First-principles data

formula; space group; theory; optical dielectric constant (real part, 633 nm); optical dielectric constant (imaginary part, 633 nm)
Sr2Rh3Sb; P63/mmc; DFT (r2SCAN); -2.4; 16
rhombohedral PtInGe; R-3m, no. 166; DFT (r2SCAN); -5.3; 13
monoclinic NiPdS4; C2/c, no. 15; r²SCAN+rVV10; 5.1; 9.2
Hf2PtP; P21/m; DFT (r2SCAN); 4.1; 15
orthorhombic HfVCr; Imma, no. 74; DFT (r2SCAN); -7.4; 34
hexagonal Nb2PdGa3; P6_3/mmc, no. 194; DFT (r2SCAN); 6.3; 23
CaAu3Sn; P4/nmm; DFT (r2SCAN); -13; 15
cubic CuTi4S8; F-43m, no. 216; DFT (r2SCAN); 4.7; 8.2
monoclinic IrSe2; C2/m, no. 12; DFT (r2SCAN); 15; 12
cubic Y2InTe4; Fd-3m, no. 227; r²SCAN+rVV10; 9.4; 2.6
orthorhombic BaIr2Zn5; Immm, no. 71; DFT (r2SCAN); -3.5; 17
orthorhombic Ag3Au2Ga; Pmm2, no. 25; DFT (r2SCAN); -15; 11
hexagonal Mg3Rh2Ag3; P-62m, no. 189; DFT (r2SCAN); -7.6; 14
orthorhombic Y3Zn8Ga3; Immm, no. 71; DFT (r2SCAN); -6.8; 21
ScMn2Ge2; I4/mmm; DFT (r2SCAN); 5.0; 17
orthorhombic FeCoAlSi; Pmmm, no. 47; DFT (r2SCAN); 4.9; 17
orthorhombic Ca3Pd4Al4; Immm, no. 71; DFT (r2SCAN); -8.2; 13
NbPd6Sb; P4/mmm; DFT (r2SCAN); 0.98; 31
hexagonal Sc3Ru2In3; P-62m, no. 189; DFT (r2SCAN); -5.8; 16
cubic TiVPtZn; F-43m, no. 216; DFT (r2SCAN); 22; 42
tetragonal TiNi2Pd; P4/mmm, no. 123; DFT (r2SCAN); -0.68; 45
rhombohedral YSc3Ni4; R-3m, no. 166; DFT (r2SCAN); -1.5; 8.3
monoclinic Th2Co; C2/m, no. 12; DFT (r2SCAN); -11; 30
CaBi2F11; Ibam; DFT (r2SCAN); 2.0; 0.06
orthorhombic LaAg3In2; Cmmm, no. 65; DFT (r2SCAN); -8.0; 17
SrPd9Al2; I41/amd; DFT (r2SCAN); -1.6; 19
tetragonal Sc3Ru2Ge; P4/mmm, no. 123; DFT (r2SCAN); -3.5; 19
HfPd6Pt; P4/mmm; DFT (r2SCAN); 5.6; 25
hexagonal PrRhIn; P-62m, no. 189; DFT (r2SCAN); 3.0; 17
orthorhombic Ca2Zn3Ga; Fmmm, no. 69; DFT (r2SCAN); -15; 10
orthorhombic LaMg5Ag2; Immm, no. 71; DFT (r2SCAN); -15; 12
hexagonal EuNi2Cu3; P6/mmm, no. 191; DFT (r2SCAN); -6.9; 16